DFT results

S₂Se₂Sn₇Te₃ in C2/m, +3% uniaxial strain along [100] by PBEsol -> volume per atom 28.1 Å3/atom
Ag₇Ga₂ intermetallic in P3̄m1, +2% uniaxial strain along [0001] by PBEsol -> volume per atom 16.6 Å3/atom
TiPt7 in Fm-3m by EAM (force field) -> volume per atom 15.2 Å3/atom
AsBGa₂P₂ in I4̄m2 by PET-OMat-S (machine-learned potential) -> volume per atom 18.3 Å3/atom
Ag3Ru4 in R-3m by PET-MAD-S 1.6 (machine-learned potential) -> volume per atom 15.0 Å3/atom
As₂Te₃ in C2/m by PBEsol+D3(BJ) -> volume per atom 25.8 Å3/atom
strontium gold phosphide (SrAuP) in P6₃/mmc by PBEsol -> volume per atom 22.5 Å3/atom
Hf₃S₅Te in P31m by PET-MAD-S 1.6+D3(BJ) (machine-learned potential) -> volume per atom 24.0 Å3/atom
chromium telluride (CrTe₂) in Pnnm, -1% biaxial strain in the (001) plane by r²SCAN (remark: not the ground state) -> volume per atom 25.1 Å3/atom
CsRbBr2I4 in R-3m by MS0 -> volume per atom 46.1 Å3/atom
Ba4TiRuO8 in Cmmm by r²SCAN -> volume per atom 15.4 Å3/atom
V₃Re₄ intermetallic in R3̄ by PBEsol -> volume per atom 13.8 Å3/atom
TiTaSnS6 in Cm by rVV10 -> volume per atom 21.4 Å3/atom
Br₂Cl₄CsIrRb in I4̄m2, +1.2% biaxial strain in the (001) plane by PBEsol -> volume per atom 29.3 Å3/atom
CoCu3 in Cmmm by EAM (force field) -> volume per atom 11.6 Å3/atom
Y₃Rh₂LiIn₃ intermetallic in P6̄2m by PBEsol -> volume per atom 20.6 Å3/atom